Simulation summary

monoclinic Hg2Zn3S2Se3 (No. 8), neutral Se vacancy (next to 1 Hg and 3 Zn), 30-atom cell, chemical potentials of the pure elements | PBEsol | formation enthalpy 2.27 eV
tetragonal Mn2GaAlSn2 (No. 99), neutral Sn vacancy (next to 4 Al, 1 Ga and 4 Mn), 24-atom cell, chemical potentials of the pure elements | TPSS (remark: doubtful: it includes the strain energy of another functional's geometry) | formation enthalpy 2.47 eV
SnGeO2 (P4/nmm), neutral O vacancy (next to 4 Ge), 32-atom cell, from the pure elements | LDA | formation enthalpy 4.35 eV
rhombohedral HfZrCO (No. 160), neutral C vacancy, 28-atom cell, chemical potentials of the pure elements | PBEsol | formation enthalpy 2.98 eV
orthorhombic TiTaC (No. 74), neutral Ta self-interstitial, 24-atom cell, chemical potentials of the pure elements | PBE+rVV10L (remark: doubtful: it includes the strain energy of another functional's geometry) | formation enthalpy 8.94 eV
monoclinic La5YO9 (No. 8), neutral Li interstitial, 30-atom cell, chemical potentials of the pure elements | PBEsol | formation enthalpy 1.84 eV
rhombohedral InGaAl2O6 (No. 146), neutral Ga self-interstitial, 40-atom cell, chemical potentials of the pure elements | PBE | formation enthalpy 6.83 eV
trigonal TiNbB4 (No. 164), neutral Nb-on-Ti antisite, 54-atom cell, chemical potentials of the pure elements | PBEsol | formation enthalpy 1.10 eV
trigonal MoWS3Se (No. 156), neutral Se vacancy (next to 3 W), 36-atom cell, chemical potentials of the pure elements | PBE+D3(BJ) | formation enthalpy 2.69 eV
monoclinic Ga5AlAs6 (No. 6), neutral As vacancy (site 4 of 6), 24-atom cell, chemical potentials of the pure elements | PBEsol+D3(BJ) (remark: doubtful: it includes the strain energy of another functional's geometry) | formation enthalpy 3.21 eV
Ge5SiN8 (I-4), neutral N vacancy (next to 3 Ge), 28-atom cell, from the pure elements | PBE | formation enthalpy 2.26 eV
In2AsSb (P-4m2), neutral Sb vacancy, 32-atom cell, from the pure elements | PET-MAD-S 1.6+D3(BJ) (machine-learned potential) | formation enthalpy 1.88 eV
Li4AgCuBi2 (R3m), neutral Li-on-Ag antisite, 32-atom cell, from the pure elements | MACE-MPA-0 (machine-learned potential) | formation enthalpy -0.65 eV
trigonal ZrPtSe3Te (No. 156), neutral Se-on-Pt antisite, 24-atom cell, chemical potentials of the pure elements | rev-vdW-DF2 | formation enthalpy 1.49 eV
zinc-blende boron monophosphide, neutral B vacancy, 54-atom supercell, P-rich conditions | PBEsol (remark: doubtful) | formation enthalpy 2.72 eV
trigonal Hf3CN2 (No. 164), neutral Hf vacancy (next to 6 N), 24-atom cell, chemical potentials of the pure elements | r²SCAN (remark: doubtful) | formation enthalpy 2.56 eV
Ga4TeSe3 (P3m1), neutral H interstitial, 32-atom cell, from the pure elements | PET-OMat-S (machine-learned potential) (remark: doubtful: it includes the strain energy of another functional's geometry) | formation enthalpy 1.28 eV
monoclinic PdTaNbS6 (No. 8), neutral Ta self-interstitial, 27-atom cell, chemical potentials of the pure elements | PBE+D3(BJ) | formation enthalpy -0.68 eV
Ti2CoNi3Si6 (Amm2), neutral Ni vacancy (site 1 of 2), 24-atom cell, from the pure elements | PET-OMat-S (machine-learned potential) | formation enthalpy 2.08 eV
trigonal ordered Si1.5Ge0.5C (No. 156), neutral Si self-interstitial, 24-atom cell, chemical potentials of the pure elements | LDA (remark: doubtful: it includes the strain energy of another functional's geometry) | formation enthalpy 0.90 eV
GeSi2 (P-1), neutral Si vacancy (site 3 of 4), 24-atom cell, Ge-rich | optB86b-vdW (remark: doubtful: it includes the strain energy of another functional's geometry) | formation enthalpy 2.18 eV
Ag9Ga2Sn (P-3), neutral Sn interstitial, 36-atom cell, from the pure elements | MACE-MPA-0 (machine-learned potential) (remark: doubtful: the cell, or its vacuum, may be too small for this result) | formation enthalpy 1.50 eV
TaNbC2 (R-3m), neutral Nb vacancy, 28-atom cell, from the pure elements | r²SCAN | formation enthalpy 3.86 eV
orthorhombic LaYPt4Si4 (No. 65), neutral Si-on-Pt antisite (site 1 of 2), 30-atom cell, chemical potentials of the pure elements | PET-OMat-S (machine-learned potential) | formation enthalpy 1.06 eV
rhombohedral ordered Mg0.5Zn0.5O (No. 160), neutral O vacancy (next to 3 Mg and 1 Zn), 28-atom cell, chemical potentials of the pure elements | optB88-vdW (remark: doubtful: it includes the strain energy of another functional's geometry) | formation enthalpy 5.80 eV
cubic ordered AlAs0.25P0.75 (No. 215), neutral Al-on-P antisite, 32-atom cell, chemical potentials of the pure elements | r²SCAN (remark: doubtful: it includes the strain energy of another functional's geometry) | formation enthalpy 4.52 eV
hexagonal NbMoS2Se2 (No. 187), neutral Mo vacancy, 24-atom cell, chemical potentials of the pure elements | LAK (remark: doubtful: it includes the strain energy of another functional's geometry) | formation enthalpy 5.29 eV
anti-ReO3 cuprous nitride, neutral Cu vacancy, 32-atom supercell, Cu-rich conditions | r²SCAN | formation enthalpy 0.60 eV
cobalt blue (CoAl2O4), neutral Al-on-Co antisite, 56-atom cell, chemical potentials of the pure elements | PBE (remark: doubtful: it includes the strain energy of another functional's geometry) | formation enthalpy -3.77 eV
trigonal Ga4Te2SeS (No. 156), neutral S-on-Te antisite (site 2 of 2), 32-atom cell, chemical potentials of the pure elements | LDA (remark: doubtful: it includes the strain energy of another functional's geometry) | formation enthalpy -0.80 eV
rhombohedral GeSb2Se2Te2 (No. 166), neutral Se-on-Te antisite, 28-atom cell, chemical potentials of the pure elements | LDA (remark: doubtful: it includes the strain energy of another functional's geometry) | formation enthalpy 0.23 eV
InGaSeTe, neutral In vacancy in a sheet, 36-atom cell, chemical potentials of the pure elements | PBE | formation enthalpy 2.35 eV